At the r²SCAN with HSE06 band edges level, an interstitial hydrogen atom in orthorhombic SrCa(CO₃)₂ (Pmc2₁, #26) (growth conditions most conducive to defect formation) shows a defect formation energy at the valence band maximum (q = +1) of -1.34 eV and a defect formation energy at the valence band maximum (q = -1) of 5.32 eV. At the DFT-r2SCAN level, the orthorhombic Y₄GeO₈(010) surface (Pnma, #62) (O-terminated, with O, Y and Y₂GeO₄ beneath) shows a surface relaxation Δz of the outer O atoms (relative to the slab center, outward positive) of -0.95 Å. At the DFT-r2SCAN level, a neutral sulfur vacancy defect in chalcopyrite copper thiogallate (I4̄2d, #122) (S-rich) shows an E_f of 2.96 eV. At the r²SCAN with HSE06 band edges level, antisite bismuth on the silver sublattice in tetragonal Ag₃BiO₃ (I4₁, #80) (Wyckoff site 8b, x = 0.03, y = 0.59, z = 0.12, at equilibrium with the host's decomposition phases) (remark: further charges may be stable) shows a defect formation energy at the valence band maximum (q = +2) of -0.16 eV, a defect formation energy at the valence band maximum (q = +1) of 1.58 eV, a defect formation energy at the valence band maximum (q = 0) of 3.31 eV, a defect formation energy at the valence band maximum (q = -1) of 5.15 eV and a defect formation energy at the valence band maximum (q = -2) of 7.03 eV. According to r²SCAN+rVV10 with HSE06 band edges, an interstitial lithium atom in antifluorite disodium selenide (growth conditions most conducive to defect formation) has a defect formation energy at the valence band maximum (q = +1) of -1.73 eV and a defect formation energy at the valence band maximum (q = 0) of 1.23 eV. At the DFT-r2SCAN level, a dilute Cu solute in Nb5Te4 (I4/m) (remark: it replaces Nb) shows a solution energy at the solubility limit of 0.44 eV and a ΔV of 4.8 Å³ per solute atom. According to r²SCAN+rVV10, monoclinic SnTeSe (C2/m, #12) has a 1L electron affinity of 5.36 eV, a layer thickness between outermost atomic planes of 3.56 Å, a layer-to-layer distance in the crystal of 6.47 Å and a minimum interatomic separation between neighbouring layers of 3.77 Å. At the DFT-r2SCAN level, the monoclinic YMoN₃(110) surface (C2/c, #15) (terminated by a half layer of N, with Y beneath, from the bulk band edges) shows an E_vac − E_VBM of 5.85 eV.